Computed values

wet chemical oxidation of the Si-Si bond of SiH(SiH3)2-SiH3 (Si cluster model) with aqueous Cl2, single-step oxidation in 1 M etchant, 3 extra water molecules treated explicitly
functional: DLPNO-CCSD(T)/CBS//B3LYP-D4 plus ωB97M-V/SMD solvation
remark: this method missed its lab check
Gibbs energy change ΔG for forming the prereaction complex from the separated reactants at 25 °C: 33.2 kJ/mol
Gibbs energy of the transition state relative to the separated reactants (Si-Cl forms, Si-O forms, Si-Si breaks, Cl-Cl breaks and H transfer, 25 °C): 99.0 kJ/mol
Gibbs free energy of the product complex relative to the separated reactants at 25 °C: -336.2 kJ/mol

wurtzite MgO with 2 Be for Mg in 16 formula units, one quasi-random cell, stress-free
functional: r2SCAN+rVV10
remark: not checked against measurements; the wurtzite cell's phonons weren't tested
energy relative to the rock-salt phase: 85.7 meV per formula unit

gaseous Ag(NH3), name: amminesilver
functional: ωB97X-D3(BJ)
stockholder (Hirshfeld) charge on Ag: -0.13 e
ammine ligand charge (Hirshfeld): 0.13 e
Ag Hirshfeld spin population: 0.92
sum of Hirshfeld atomic spin populations over the NH3 ligand: 0.08

gas-phase protolysis NiCp2 + HI → NiCpI + CpH
functional: PW6B95-D3(BJ)//ωB97X-D3(BJ)
remark: the same calculation in ωB97M-V missed its lab check on transition metals' reaction enthalpies
H(products) − H(reactants) at 298 K: -9.8 kJ/mol

amorphous In-Ga-Zn oxide (In:Ga:Zn = 1:1:4), O atom (bonded to 1 Ga and 3 Zn; 2.87 Å from the defect) at an O vacancy holding one H (charge -1; as H on metal; the missing O was bonded to 1 In and 3 Zn; nearest metals Zn at 1.6 Å, Zn at 1.8 Å, In at 2.0 Å, Zn at 2.1 Å and Zn at 3.5 Å)
functional: r²SCAN
remark: not checked against measurements; a learned potential made the glass; it may ionize in a larger cell; metals trap two of the electrons, and in HSE06 such forms are almost never as stable as charge +1; without the cell's charged background, about 0.2 eV higher per unit of positive charge; with the core hole its sign may differ
O 1s binding energy shift in the initial-state approximation, relative to the O mean in the pristine film: 0.25 eV
ΔE_B(O 1s, initial state) with respect to the same site in the defect-free cell: 0.15 eV

SiO2 on 4H-SiC(0001) and (000-1), C atom (bonded to 1 C at 1.30 Å and 2 Si at 1.83 Å; bonded to the added C; 6.1 Å into the 4H-SiC from the interface at the C face (000-1) of 4H-SiC) at interstitial C (charge +1; spin moment 1 μB; 5.3 Å into the 4H-SiC from the interface at the C face (000-1) of 4H-SiC) in a stack
functional: PBEsol ΔSCF on HSE06 geometries
remark: atoms' shifts narrowly missed their lab check; one small model of the interface
initial-state C 1s binding energy shift relative to the same atom in the defect-free structure: 1.46 eV

AlAs in F-43m, No. 216, intrinsic stacking fault (ISF) on (111), ε_xx = ε_yy = +2%, with x and y in the plane
functional: PBEsol on r2SCAN geometries
−eΔφ across the fault, going toward the cation face (φ = electrostatic potential): 0.064 eV

Ga2O3 (amorphous), O atom (bonded to 4 Ga at 1.89 to 2.22 Å), sample 3, generated by quenching, no defect introduced
functional: HSE06 on r2SCAN geometries
remark: such values missed their lab check; a learned potential made the glass
electric quadrupole coupling constant C_Q of the O-17 nucleus: -2.58 MHz

bare Ru(0001), bis(ethylcyclopentadienyl)ruthenium adsorbed on a full inhibitor layer of ethanol (bound by EtOH → C2H5O* + ½ H2; 5.7 per nm²), 1.57 nm² cell
functional: rev-vdW-DF2//r2SCAN+rVV10
remark: not checked against measurements
adsorption energy of the intact molecule, negative when bound: -0.55 eV

α-cristobalite SiO2 (101) with a trimethylsiloxy grafting density of 2.4 nm⁻² and a surface OH density of 2.4 nm⁻², Cl atom (bonded to Al; one of 3 alike) of intact adsorbed AlCl3, adsorbed at a surface density of 0.61 × 10¹⁴ per cm²
functional: r2SCAN on r2SCAN+rVV10 geometries
remark: one of several forms of this termination
ground-state Bader charge of Cl: -0.80 e
Bader atomic charge q(Cl) in the core-hole final state, hole charge counted: 0.03 e
number of electrons gained by the adsorbate on core-hole formation from Bader analysis, which overestimates the charge transfer: 0.09
spread of the Cl 2p3/2 initial-state shifts across like atoms (highest minus lowest): 0.22 eV

gas-phase reaction P(OH)3 → P(OH)2 + OH
functional: ωB97M(2)//PBE0-D3(BJ)
remark: not checked against measurements
bond-breaking enthalpy at 298 K: 444.5 kJ/mol

intermediate of the gas-phase ligand exchange TaCl5 + Al(N(CH3)2)3 → Ta(N(CH3)2)Cl4 + Al(N(CH3)2)2Cl, S = 0, new bonds formed and old bonds not yet broken
functional: ωB97X-D3(BJ)
S_rel (298 K, 1 bar, separated reactants as zero): -196.5 J/(mol K)
q_Hirshfeld (first reactant fragment): 0.04 e